Simulation summary

ZnSn in P63/mmc by DFT (r2SCAN) → nearest-neighbour Zn–Zn distance 2.59 angstrom, distance between the nearest zinc and tin atoms 2.86 angstrom
C10H11ClN3O4P in P-1 by r2SCAN+rVV10 → distance between the nearest phosphorus and oxygen atoms 1.47 angstrom, distance between the nearest carbon and chlorine atoms 1.74 angstrom
AlMnTe₄ in P2/m by r2SCAN+rVV10 → distance between the nearest manganese and tellurium atoms 2.69 angstrom, distance between the nearest aluminum and tellurium atoms 2.76 angstrom
Ga₄Zn₃PdCa₂ in P-4m2 by DFT (r2SCAN) → distance between the nearest zinc and gallium atoms 2.46 angstrom, distance between the nearest palladium and gallium atoms 2.52 angstrom, distance between the nearest calcium and zinc atoms 3.22 angstrom
Np₂LiRb₃S₆ in C2/m by r2SCAN+rVV10 → distance between the nearest neptunium and sulfur atoms 2.71 angstrom, distance between the nearest lithium and sulfur atoms 2.81 angstrom, distance between the nearest rubidium and sulfur atoms 3.25 angstrom
Ga₅NiMg in P4/mmm by DFT (r2SCAN) → distance between the nearest nickel and gallium atoms 2.47 angstrom, nearest-neighbour Ga–Ga distance 2.63 angstrom, distance between the nearest magnesium and gallium atoms 2.85 angstrom
Ru₃Ta₂Ca in P4/mmm by DFT (r2SCAN) → distance between the nearest tantalum and ruthenium atoms 2.62 angstrom, distance between the nearest calcium and ruthenium atoms 3.08 angstrom
AuCuLa₂ in P2₁/m by DFT (r2SCAN) → distance between the nearest copper and gold atoms 2.93 angstrom, distance between the nearest lanthanum and copper atoms 3.09 angstrom
SnIrRuZr in I-4m2 by DFT (r2SCAN) → distance between the nearest ruthenium and tin atoms 2.82 angstrom, distance between the nearest zirconium and iridium atoms 2.82 angstrom, distance between the nearest zirconium and ruthenium atoms 2.82 angstrom
In₂Pd₂Ba in I4/mmm by DFT (r2SCAN) → distance between the nearest palladium and indium atoms 2.69 angstrom, distance between the nearest barium and palladium atoms 3.59 angstrom
C₁₅H₁₀CdO₆ in P2/c by r2SCAN+rVV10 → distance between the nearest hydrogen and oxygen atoms 0.98 angstrom, distance between the nearest hydrogen and carbon atoms 1.08 angstrom, distance between the nearest carbon and oxygen atoms 1.23 angstrom, nearest-neighbour C–C distance 1.38 angstrom, distance between the nearest cadmium and oxygen atoms 2.22 angstrom
GaCuSrF₆ in C2 by DFT (r2SCAN) → distance between the nearest gallium and fluorine atoms 1.88 angstrom, distance between the nearest copper and fluorine atoms 2.00 angstrom, distance between the nearest strontium and fluorine atoms 2.43 angstrom
Sc3Co2Sn7 in Cmmm by DFT (r2SCAN) → distance between the nearest cobalt and tin atoms 2.39 angstrom, distance between the nearest scandium and tin atoms 3.14 angstrom
Ca2GdBiO6 in R3 by DFT (r2SCAN) → distance between the nearest bismuth and oxygen atoms 2.10 angstrom, distance between the nearest gadolinium and oxygen atoms 2.23 angstrom, distance between the nearest calcium and oxygen atoms 2.31 angstrom
Rb5US6 in C2/m by r2SCAN+rVV10 → distance between the nearest uranium and sulfur atoms 2.56 angstrom, distance between the nearest rubidium and sulfur atoms 3.22 angstrom
VBeCs₂S₄ in Fddd by r2SCAN+rVV10 → distance between the nearest beryllium and sulfur atoms 2.13 angstrom, distance between the nearest vanadium and sulfur atoms 2.20 angstrom, distance between the nearest cesium and sulfur atoms 3.54 angstrom
In₈Sr in I4/mmm by DFT (r2SCAN) → nearest-neighbour In–In distance 3.13 angstrom, distance between the nearest strontium and indium atoms 3.47 angstrom
Sn₃Pd₄LaBa₂ in P-4m2 by DFT (r2SCAN) → distance between the nearest palladium and tin atoms 2.71 angstrom, distance between the nearest lanthanum and palladium atoms 2.90 angstrom, distance between the nearest barium and palladium atoms 3.51 angstrom
MnSr₂BaBr₈ in P2/m by r2SCAN+U+rVV10 → distance between the nearest manganese and bromine atoms 2.70 angstrom, distance between the nearest strontium and bromine atoms 3.03 angstrom, distance between the nearest barium and bromine atoms 3.15 angstrom
ReCa₃Na₃O₈ in R-3m by DFT (r2SCAN) → distance between the nearest rhenium and oxygen atoms 1.89 angstrom, distance between the nearest calcium and oxygen atoms 2.26 angstrom, distance between the nearest sodium and oxygen atoms 2.42 angstrom
AgCsBr₂ in P4/nmm by r2SCAN+rVV10 → distance between the nearest silver and bromine atoms 2.61 angstrom, distance between the nearest cesium and bromine atoms 3.56 angstrom
Pd₃IrSc₄ in P4/mmm by DFT (r2SCAN) → distance between the nearest scandium and iridium atoms 2.80 angstrom, distance between the nearest scandium and palladium atoms 2.84 angstrom
AgAu4ZnAl2 in R-3m by DFT (r2SCAN) → distance between the nearest gold and zinc atoms 2.63 angstrom, distance between the nearest gold and aluminum atoms 2.69 angstrom, distance between the nearest silver and gold atoms 2.81 angstrom
ReCaN₃ in C2/c by DFT (r2SCAN) → distance between the nearest rhenium and nitrogen atoms 1.73 angstrom, distance between the nearest calcium and nitrogen atoms 2.37 angstrom
Pt5Ag6 in C2/m by DFT (r2SCAN) → nearest-neighbour Pt–Pt distance 2.73 angstrom, nearest-neighbour Ag–Ag distance 2.75 angstrom
YCm4N5 in I4/m by DFT (r2SCAN) → distance between the nearest yttrium and nitrogen atoms 2.47 angstrom, Cm–N nearest-neighbor distance 2.50 angstrom
In₄Zn₃MgLa₂ in P-4m2 by DFT (r2SCAN) → distance between the nearest zinc and indium atoms 2.58 angstrom, distance between the nearest magnesium and indium atoms 2.79 angstrom, distance between the nearest lanthanum and zinc atoms 3.41 angstrom
Ga₄Cu₂Hf₃ in C2/m by DFT (r2SCAN) → distance between the nearest copper and gallium atoms 2.37 angstrom, distance between the nearest hafnium and gallium atoms 2.85 angstrom
YbSnF6 in R-3 by DFT (r2SCAN) → distance between the nearest tin and fluorine atoms 2.02 angstrom, distance between the nearest ytterbium and fluorine atoms 2.24 angstrom
Zn₂₀Fe₂Tb in Fd-3m by DFT (r2SCAN) → distance between the nearest iron and zinc atoms 2.46 angstrom, nearest-neighbour Zn–Zn distance 2.60 angstrom, distance between the nearest terbium and zinc atoms 3.01 angstrom
Sn₂GaMg in P4/mmm by DFT (r2SCAN) → distance between the nearest gallium and tin atoms 3.14 angstrom, distance between the nearest magnesium and tin atoms 3.17 angstrom
Yb2GaPO6 in I4/m by DFT (r2SCAN) → distance between the nearest phosphorus and oxygen atoms 1.74 angstrom, distance between the nearest gallium and oxygen atoms 1.99 angstrom, distance between the nearest ytterbium and oxygen atoms 2.42 angstrom